DFT results

formula	space group	method	result
KLi2Sb	R3m	PET-OMat-S+D3(BJ) (machine-learned potential)	Voigt–Reuss–Hill shear modulus 10.25 GPa; modulus of elasticity (Hill average) 25.98 GPa; c11 60.22 GPa; c12 9.76 GPa; c13 0.60 GPa; c33 34.05 GPa
Na2ZnSiS4	I-4	PBEsol	Voigt–Reuss–Hill shear modulus 9.22 GPa; modulus of elasticity (Hill average) 25.50 GPa; c11 77.38 GPa; c12 29.02 GPa; c13 33.32 GPa
MgScAuCu	F-43m	MACE-MPA-0 (machine-learned potential)	Voigt–Reuss–Hill shear modulus 32.87 GPa; modulus of elasticity (Hill average) 85.77 GPa; c11 100.4 GPa; c12 59.69 GPa; c44 45.30 GPa; ν (Hill average) 0.305
HgSc4As4S	R3m	MACE-MPA-0 (machine-learned potential)	Voigt–Reuss–Hill shear modulus 9.97 GPa; modulus of elasticity (Hill average) 28.16 GPa; c11 71.53 GPa; c12 46.74 GPa; c13 41.82 GPa; c33 75.02 GPa
MgZn5Se6	P3m1	MACE-MPA-0+D3(BJ) (machine-learned potential)	Voigt–Reuss–Hill shear modulus 23.18 GPa; modulus of elasticity (Hill average) 61.90 GPa; c11 95.21 GPa; c12 51.26 GPa; c13 38.54 GPa; c33 116.6 GPa
IrPtGeSi	Pmc2_1	MACE-MPA-0 (machine-learned potential)	Voigt–Reuss–Hill shear modulus 70.74 GPa; modulus of elasticity (Hill average) 187.0 GPa; ν (Hill average) 0.322; polycrystalline longitudinal elastic wave velocity vl 4.551 km s⁻¹; speed of sound (shear waves, polycrystal) 2.333 km s⁻¹; ΘD (elastic) 311.4 K
Zn5Se3Te2	R3m	Stillinger-Weber (force field)	Voigt–Reuss–Hill shear modulus 32.59 GPa; modulus of elasticity (Hill average) 85.80 GPa; c11 140.0 GPa; c12 64.08 GPa; c13 47.65 GPa; c33 111.5 GPa
Y6InBiCO	F-43m	MACE-MPA-0 (machine-learned potential)	Voigt–Reuss–Hill shear modulus 40.62 GPa; modulus of elasticity (Hill average) 102.0 GPa; highest zone-center phonon frequency of the computed cell 417.9 cm^-1; mixing energy relative to Y6InBiO2 and Y6InBiC2 in the Fm-3m structure -28.06 meV/atom; ν (Hill average) 0.256; polycrystalline longitudinal elastic wave velocity vl 4.394 km s⁻¹